First-principles data

| compound | system | theory | remark | result |
|---|---|---|---|---|
| Cl-terminated α-cristobalite SiO2(101) (4.9 Cl/nm²) | reaction Cl* + Hf(MeCp)2Me(OMe) → OMe* + Hf(MeCp)2MeCl (Hf(MeCp)2Me(OMe) = methoxo(methyl)bis(methylcyclopentadienyl)hafnium), 1.63 nm² cell, gas at 10 Pa | transition-state theory on rev-vdW-DF2//r2SCAN+rVV10 | this method missed its lab check on sticking probabilities; a higher saddle may lie on the way; an unconfirmed saddle; from a constrained structure, not a true saddle | log10(net TOF / s⁻¹) at 150 °C, without competing reactions -9.7; log10(net TOF / s⁻¹) at 250 °C, without competing reactions -8.7; log10(net TOF / s⁻¹) at 350 °C, without competing reactions -7.9; log10(net TOF / s⁻¹) at 450 °C, without competing reactions -7.4 |
| clean (111) surface of copper | reaction [C6H6N]* + HfCp2Me2 → Me* + [C6H6N]Hf(C5H5)2Me (HfCp2Me2 = bis(cyclopentadienyl)dimethylhafnium) at a full inhibitor layer of aniline (bound by aniline → C6H6N* + ½ H2; 5.4 per nm²), 1.48 nm² cell, gas at 10 Pa | transition-state theory on optB88-vdW//r2SCAN+rVV10 | not checked against measurements; a higher saddle may lie on the way; a surface atom is drawn up, over an unknown barrier; an inhibitor lifts off the surface, over an unknown barrier; from a constrained structure, not a true saddle; includes a rearrangement of the surface; the top may be a constrained point on the way into the layer; with estimated vibrations | log10(net TOF / s⁻¹) at 150 °C, without competing reactions -13.0; log10(net TOF / s⁻¹) at 250 °C, without competing reactions -10.9; log10(net TOF / s⁻¹) at 350 °C, without competing reactions -9.4 |